Calculated properties

At the r²SCAN level, an O atom (bonded to 2 In and 1 Ga; 3.91 Å from the defect) at interstitial H (charge +1; as a hydroxyl; nearest metals Ga at 2.2 Å, Ga at 2.4 Å, Ga at 2.5 Å, In at 2.9 Å and Ga at 3.3 Å) in amorphous In-Ga oxide (In:Ga = 1:2) (remark: not checked against measurements; a learned potential made the glass; without the cell's charged background, about 0.2 eV higher per unit of positive charge; with the core hole its sign may differ) shows an initial-state O 1s core-level binding energy shift relative to the O average in the defect-free film of 0.55 eV and an initial-state oxygen 1s core-electron binding energy minus that of the same atom without the defect of 0.31 eV.
At the r²SCAN level, C on the O site in orthorhombic HfO2 (space group No. 29) (on the O site with 4 Hf neighbours at a mean 2.18 Å, net spin 0 μB at charge +2 and 1 μB at charge +1, in a metastable form at charge +2) shows an offset ΔQ of the potential energy curve minima for charge states +2 and +1 of 3.33 amu^½ Å and a maximum atomic displacement between charge states +2 and +1 of 0.26 Å.
According to r2SCAN+rVV10, Al0.75Sc0.25N with 6.25% cation-site Si doping compensated by 2.08% cation-site vacancies in the layered-hexagonal (h-BN-type) phase, layers held planar (clamped to the wurtzite phase's (0001) plane at +1% biaxial strain, one quasi-random Al32Sc12Si3N48 cell) (remark: the same calculation in HSE06 missed its lab check) has a computed energy gap (counting any defect levels) of 2.21 eV.
According to LAK on r2SCAN geometries, a Ga atom (bonded to 5 O; 3.13 Å from the defect) at an O vacancy (charge +2; the missing O was bonded to 1 In, 1 Ga and 1 Zn; nearest metals Ga at 2.0 Å, Zn at 2.3 Å, In at 2.8 Å, Ga at 3.1 Å and Zn at 3.1 Å) in non-crystalline In–Ga–Zn oxide with [In]:[Ga]:[Zn] = 1:4:1 (remark: such values missed their lab check; a learned potential made the glass; includes a lasting rearrangement of the glass) has a ⁷¹Ga NMR quadrupolar coupling parameter C_Q of 16.4 MHz.
At the TASK on r2SCAN+rVV10 geometries level, HfS2 (P-3m1) with Br on 5.56% of the S sites (1.7×10²¹ cm⁻³) (bulk layered crystal, periodic array of neutral dopants, at the undoped r2SCAN+rVV10 lattice, no spin-orbit coupling) (remark: not checked against measurements) shows a free-electron-to-donor ratio n/ND of 1.
At the r2SCAN+rVV10 level, an adsorbed F monomer on ML 1T-HfSe2 (remark: may depend on the cell and k-mesh) shows a shortest distance to an Hf atom at the most stable adsorption site of 1.93 Å, a vertical adatom height in the most favourable adsorption site, referenced to the clean surface's outermost atom of 1.27 Å, a q_Bader at the most stable adsorption site of -0.69 e and an adatom local spin magnetic moment, magnitude, by Hirshfeld analysis at the energetically most favorable site of 0.00 μB.
According to PBEsol on HSE06 geometries, Pb on the Ga site in GaN (charge 0, spin 1/2, about C3v symmetry, nucleus: N with 3 Ga at 1.92 Å and 1 Pb at 2.25 Å, with the most spin) has an isotropic part of the nitrogen-14 hyperfine tensor of 49.1 MHz, a ¹⁴N dipolar HFCC A_dip (A∥ = A_iso + 2A_dip) of 8.28 MHz, a CQ(¹⁴N) of 0.01 MHz and a net spin within the atom's Voronoi cell of 0.169 electrons.
At the B2GP-PLYP-D3(BJ)//ωB97X-D3(BJ) level, the gas-phase dissociative electron attachment e⁻ + P(SiMe3)Cl2 → PCl2⁻ + SiMe3 (remark: not checked against measurements) shows a thermodynamic threshold energy at 0 K of 1.37 eV.
At the G0W0@ωB97X-D3(BJ)//ωB97X-D3(BJ) level, gaseous Ti(MeCp)Br3 (name: tribromo(methylcyclopentadienyl)titanium) (remark: not checked against measurements) shows a BE of occupied level 7 (levels counted from the highest, degeneracies grouped) of 11.7 eV, a BE of occupied level 8 (levels counted from the highest, degeneracies grouped) of 13.4 eV, a BE of occupied level 9 (levels counted from the highest, degeneracies grouped) of 13.8 eV, a BE of occupied level 10 (levels counted from the highest, degeneracies grouped) of 14.1 eV, a BE of occupied level 11 (levels counted from the highest, degeneracies grouped) of 14.4 eV and a BE of occupied level 12 (levels counted from the highest, degeneracies grouped) of 14.7 eV.
According to LAK ΔSCF on r2SCAN geometries, a metal with a share of the trapped electrons at an O vacancy holding one H (charge -1; with two electrons trapped on metals) in amorphous InGaZnO4 of low density (4.75 g/cm³) (remark: not checked against measurements; a learned potential made the glass; without the cell's charged background, about 0.2 eV higher per unit of positive charge; most sites may ionize in a larger cell; some sites aren't minima in HSE06; some sites include a lasting rearrangement of the glass; most sites are probably less stable than at charge +1) has an average In 3d binding energy shift of the 3 In atoms coordinated by 5 O, with respect to the In average in the defect-free film of -0.42 eV.
At the r2SCAN+rVV10 level, the reaction N-InMe(NH2)* + NH3 → N-In(NH2)2* + CH4 (co-reactant's ligand exchange; following N-H* + InMe3 → N-InMe2* + CH4 and then N-InMe2* + NH3 → N-InMe(NH2)* + CH4; the grafted In is bonded to one N and two NH2 of the surface) on β-Si3N4(0001) functionalized with 6.0 NH2 and 6.0 NH per square nanometer (1.50 nm² cell) shows a ΔE_ZPE for the forward barrier from the adsorbed state of -0.14 eV, a zero-point energy correction to the transition-state energy relative to the separated reactants of -0.06 eV, a vibrational zero-point contribution to the adsorption energy ΔE_ads in the pre-reaction complex of 0.08 eV and a ΔZPVE from isolated reactants to isolated products of 0.01 eV.
According to PBE0-D3(BJ)//ωB97X-D3(BJ), the gas-phase reaction W(NH2)3Cl2 + NH3 → W(NH2)4Cl + HCl (remark: the same calculation in ωB97M-V missed its lab check on transition metals' reaction enthalpies; strong spin-orbit coupling is left out) has an enthalpy of reaction at 298 K of 55.9 kJ mol⁻¹.
According to r²SCAN, a Ga atom (neighbours O at 1.89, 1.90, 1.92, 2.10 and 2.19 Å; H at 1.88 Å; nearest metal Ga at 3.03 Å; 1.88 Å from the defect) at an O vacancy holding one H (charge -1; as H on metal; the missing O was bonded to 3 In and 1 Ga; nearest metals In at 1.9 Å, In at 2.0 Å, Ga at 2.1 Å, In at 2.7 Å and Ga at 3.7 Å) in amorphous indium gallium oxide with an atomic In:Ga ratio of 3:1 (remark: such values missed their lab check; a learned potential made the glass; it may ionize in a larger cell; metals trap two of the electrons, and in HSE06 such forms are almost never as stable as charge +1) has a ⁷¹Ga NMR quadrupolar coupling parameter C_Q of 13.5 MHz and a quadrupolar asymmetry parameter ηQ of 0.71.
According to HSE06 on r2SCAN geometries, an In atom (bonded to 6 O; 3.70 Å from the defect) at an O vacancy holding one H (charge -1; as H on metal; the missing O was bonded to 3 In and 1 Zn; nearest metals Zn at 1.8 Å, In at 1.9 Å, Zn at 2.0 Å, In at 2.8 Å and In at 3.7 Å) in amorphous indium zinc oxide with an atomic In:Zn ratio of 1:3 (remark: such values missed their lab check, which had only other elements; a learned potential made the glass; it may ionize in a larger cell; metals trap two of the electrons, and in HSE06 such forms are almost never as stable as charge +1; includes a lasting rearrangement of the glass) has a ¹¹⁵In quadrupole coupling C_Q (eQV_zz/h) of 147 MHz.
According to ωB97M-V//ωB97X-D3(BJ), gaseous Mo(vtms)(CO)5 (name: pentacarbonyl(vinyltrimethylsilane)molybdenum) has a Mo 4d weight in the hole orbital created by vertical ionization of 66 %, an O 2p weight in the hole orbital created by vertical ionization of 17 %, a C 2p weight in the hole orbital created by vertical ionization of 13 % and a root-mean-square (RMS) radius of the orbital from which the electron is removed in vertical ionization of 1.9 Å.
According to HSE06 on r2SCAN+rVV10 geometries, monoclinic (P21/c) ZrO2 with S on 6.25% of the anion sites (stress-free, Zr32O60S4 cell) (remark: not checked against measurements) has a HOMO offset relative to the polar orthorhombic Pca2_1 phase, with levels aligned at the anions of 0.23 eV and a CBO with respect to the polar Pca21 phase, aligned at the anions of 0.07 eV.
According to PBE0-D3(BJ) on r2SCAN+rVV10 geometries, one H2O molecule in amorphous La2Hf2O7 network (at one cell's lowest site, centred 2.28 Å from the nearest atom of the undisturbed glass, closest contact H to O 1.76 Å) (remark: not checked against measurements; a learned potential made the glass; bonds of the glass change; for the intact gas, which may also react with the glass; the energy may include a settling of the glass; a lower site may be missing) has a solution energy (relative to the free gas, negative if bound) of -0.89 eV.
According to optB88-vdW//rev-vdW-DF2, SiH3Cl adsorbed on Si-terminated MnP-type RhSi(011) (axes b < a < c) precovered with 4.4 CH2CHCH2 per nm² (1.58 nm² cell) (remark: the same calculation in rev-vdW-DF2 missed its lab check on clean surfaces; an adsorbed state may be short-lived) has a chemisorption or physisorption energy (negative if bound) of -0.43 eV.
According to r2SCAN on HSE06 geometries, Ag on Ti's site in rutile TiO2 (space group P42/mnm) (charge -2, spin 1/2, about C2h symmetry, nucleus: O with 2 Ti at 1.81 to 1.85 Å and 1 Ag at 2.30 Å, 2.3 Å from the atom with the most spin, mean of 2 alike) (remark: in a test radical the isotropic part was over 25% off the all-electron value) has an isotropic ¹⁷O hyperfine constant A_iso of -4.81 MHz and an anisotropic ¹⁷O hyperfine coupling constant b (A∥ = a + 2b) of -4.77 MHz.
According to DD-PBE0 on HSE06 geometries, C on the O site next to W on the Hf site in ordered Hf0.5Zr0.5O2 (space group No. 7) (polar orthorhombic phase, Hf and Zr in alternate (001) planes, charge -1, spin 1/2, on the O site with 1 Hf and 2 Zr at a mean 2.11 Å, about C1 symmetry) has a summed spin population Σρ(C) of -0.06 electrons, a summed spin population Σρ(Hf) of 0.01 electrons, a summed spin population Σρ(O) of 0.21 electrons, a summed spin population Σρ(W) of 0.81 electrons and a summed spin population Σρ(Zr) of 0.03 electrons.
According to r2SCAN+rVV10, cubic zinc-blende ZnO with Al substituted on 4.17% of the cation sites and 2.08% of the cation sites left vacant for charge compensation (stress-free, one quasi-random Zn45Al2O48 cell) has a mean Bader charge on Zn atoms of 1.28 e, a mean Bader charge on Al atoms of 2.56 e and a mean Bader charge on O atoms of -1.31 e.
According to r²SCAN, Si3Ge (P-4m2) with Tl on 12.5% of the Ge sites (1.5×10²¹ cm⁻³) (ordered alloy, periodic array of neutral dopants, at the undoped r2SCAN lattice, no spin-orbit coupling) (remark: not checked against measurements) has a dopant-induced VB edge shift (host-core reference) of 0.343 eV, a Bloch character retained by the valence band edge of 82 %, a Tl character of the VBM of 11 %, a host-core-aligned shift of the conduction band minimum (CBM) with doping of 0.062 eV, a retained spectral weight at the conduction band minimum (CBM) of 95 % and a projection of the CBM state onto Tl of 6.7 %.
According to r2SCAN+rVV10 on r2SCAN geometries, one impact of a neutral 35 eV Ar atom on molybdenum (110) with 0.5 monolayer of adsorbed oxygen in threefold hollow sites, forming a (2×1) superstructure (incident along the normal, aimed at a point 0.1 Å from the highest atom, which is O, on a line that passes 0.10 Å from O 1.1 Å above the top and 1.65 Å from Mo at the top, slab at 0 K, at the moment of the greatest force on the projectile) (remark: not checked against measurements; one trajectory, not a mean) has a PE vs. resting slab + distant projectile of 16.35 eV.
According to LAK on r2SCAN geometries, an O atom (bonded to 2 In and 2 Zn; to 1 In and 2 Zn without the defect; 2.65 Å from the defect) at interstitial H (charge -1; as H on metal; nearest metals Zn at 1.6 Å, In at 2.0 Å, In at 2.7 Å, Zn at 2.7 Å and Zn at 2.8 Å) in amorphous indium zinc oxide with an atomic In:Zn ratio of 1:1 (remark: such values missed their lab check; a learned potential made the glass; usually not the lowest form at this charge; includes a lasting rearrangement of the glass) has an oxygen-17 quadrupolar coupling C_Q of 2.46 MHz.